Calculated properties

orthorhombic GaInSb2 [C222] (+3% [010]/[100] shear strain) was studied in DFT-PBEsol, where its mean distance to the nearest neighbour equals 2.874 Å, its shortest distance from Ga to its first shell of neighbours equals 2.837 Å and its longest distance from Ga to its first shell of neighbours equals 3.168 Å.
TiOs2 [P63/mmc] (on the lattice of ZrOs2) was studied in DFT-r2SCAN, where its mean distance to the nearest neighbour equals 2.693 Å and its mean distance from the Ti site to its 16 nearest neighbours equals 3.089 Å.
Within DFT-PBE, a 2D form of SnHfZr2Te8 (ε_biax = +0.8% in plane) is found to have a mean distance to the nearest neighbour of 2.909 Å, a height between the outermost atoms of 3.547 Å, a shortest distance from Sn to its first shell of neighbours of 3.043 Å and a longest distance from Sn to its first shell of neighbours of 3.062 Å.
Within PBE+D3(BJ), monoclinic Mo4SSe7 [Cm] (+1.6% axial strain along [010] at fixed cross-section) is found to have a mean distance to the nearest neighbour of 2.496 Å, a shortest distance from S to its first shell of neighbours of 2.401 Å and a longest distance from S to its first shell of neighbours of 2.419 Å.
Within DFT-PBEsol, tetragonal Hg3CdTe4 [P-4m2] (+1.5% [100]/[001] shear strain) is found to have a mean distance to the nearest neighbour of 2.815 Å, a shortest distance from Cd to its first shell of neighbours of 2.809 Å and a longest distance from Cd to its first shell of neighbours of 2.815 Å.
rhombohedral Nb2Ta3C5 [R-3m] (+2% axial strain along [11-20] at fixed cross-section) was studied in DFT-PBEsol, where its mean distance to the nearest neighbour equals 2.219 Å, its shortest distance from Nb to its first shell of neighbours equals 2.221 Å and its longest distance from Nb to its first shell of neighbours equals 2.255 Å.
monoclinic ZnPtTi4 [C2/m] (in the Zr4PtZn lattice) was studied in DFT (LDA), where its mean distance to the nearest neighbour equals 2.867 Å and its mean distance from the Ti site to its first shell of neighbours equals 3.095 Å.
orthorhombic Nb2O5 (niobium pentoxide) [Pmmn] (in the V2O5 lattice) was studied in PBE+D3(BJ), where its mean distance to the nearest neighbour equals 1.814 Å and its mean distance from the Nb site to its 5 nearest neighbours equals 1.918 Å.
monoclinic NiZrGe2Si2 [C2] (in the TiNiGe2Si2 lattice) was studied in DFT-PBEsol, where its mean distance to the nearest neighbour equals 2.535 Å and its mean distance from the Zr site to its 14 nearest neighbours equals 2.824 Å.
Hf2ZrSiO8 [P-4m2] (on the lattice of Hf2ZrTiO8) was studied in DFT-PBE, where its mean distance to the nearest neighbour equals 2.009 Å and its mean distance from the Si site to its 4 nearest neighbours equals 1.951 Å.
In2GaAlAs4 [R3m] (on the lattice of In2GaAlP4) was studied in DFT-PBE, where its mean distance to the nearest neighbour equals 2.437 Å and its mean distance from the As site to its 4 nearest neighbours equals 2.485 Å.
Within DFT-r2SCAN, CoNiSn2 [Pmc21] (on the lattice of CoNiGe2) is found to have a mean distance to the nearest neighbour of 2.348 Å and a mean distance from the Sn site to its first shell of neighbours of 2.462 Å.
Within DFT-r2SCAN, trigonal ZrHfN2 [P-3m1] (+1.5% axial strain along [11-20] at fixed cross-section) is found to have a mean distance to the nearest neighbour of 2.267 Å, a shortest distance from N to its first shell of neighbours of 2.255 Å and a longest distance from N to its first shell of neighbours of 2.314 Å.
trigonal Hg6SSe2Te3 [P3m1] (+5.4% [0001]/[1-100] shear strain) was studied in DFT-r2SCAN, where its mean distance to the nearest neighbour equals 2.706 Å, its shortest distance from Te to its first shell of neighbours equals 2.794 Å and its longest distance from Te to its first shell of neighbours equals 2.847 Å.
monoclinic PtCoGeSi [P2_1] was studied in DFT-PBE (remark: doubtful), where its mean distance to the nearest neighbour equals 2.370 Å.
Within DFT-PBEsol, rhombohedral AlInCdO4 [R3m] ((11-20) plane strained biaxially by +1.6%, remaining dimensions unchanged) is found to have a mean distance to the nearest neighbour of 2.021 Å, a shortest distance from O to its first shell of neighbours of 1.869 Å and a longest distance from O to its first shell of neighbours of 2.246 Å.
A 2D form of ZrSSe (ε_biax = +0.5% in plane) was studied in DFT-PBEsol, where its mean distance to the nearest neighbour equals 2.591 Å, its height between the outermost atoms equals 3.008 Å, its shortest distance from Se to its first shell of neighbours equals 2.685 Å and its longest distance from Se to its first shell of neighbours equals 2.685 Å.
Within DFT-r2SCAN, Al3AsBi2 [P3m1] (on the lattice of Al3AsSb2) is found to have a mean distance to the nearest neighbour of 2.558 Å and a mean distance from the Bi site to its 4 nearest neighbours of 2.656 Å.
Within DFT-PBE, a 2D form of GeBiSbTe4 (ε_biax = +1% in plane) is found to have a mean distance to the nearest neighbour of 3.020 Å, a height between the outermost atoms of 11.14 Å, a shortest distance from Bi to its first shell of neighbours of 3.069 Å and a longest distance from Bi to its first shell of neighbours of 3.280 Å.
rhombohedral ScAgO2 [R-3m] (in the AgFeO2 lattice) was studied in DFT-PBEsol, where its mean distance to the nearest neighbour equals 1.991 Å and its mean distance from the Sc site to its 6 nearest neighbours equals 1.992 Å.
rhombohedral Zn3GeO4 [R3m] ((0001) plane strained biaxially by +1%, remaining dimensions unchanged) was studied in rev-vdW-DF2, where its mean distance to the nearest neighbour equals 2.002 Å, its shortest distance from O to its first shell of neighbours equals 1.980 Å and its longest distance from O to its first shell of neighbours equals 2.055 Å.
orthorhombic GeSiO4 [Cmmm] (+1.6% axial strain along [100] at fixed cross-section) was studied in DFT-PBEsol, where its mean distance to the nearest neighbour equals 1.821 Å, its shortest distance from Si to its first shell of neighbours equals 1.797 Å and its longest distance from Si to its first shell of neighbours equals 1.833 Å.
hexagonal copper(II) selenide ((0001) plane strained biaxially by +2.4%, remaining dimensions unchanged) was studied in DFT (LDA), where its mean distance to the nearest neighbour equals 2.370 Å, its shortest distance from Se to its first shell of neighbours equals 2.316 Å and its longest distance from Se to its first shell of neighbours equals 2.428 Å.
monoclinic MnMgOSe [Pm] ((010) plane strained biaxially by +2%, remaining dimensions unchanged) was studied in DFT-PBE, where its mean distance to the nearest neighbour equals 2.288 Å, its shortest distance from Mg to its first shell of neighbours equals 2.162 Å and its longest distance from Mg to its first shell of neighbours equals 2.205 Å.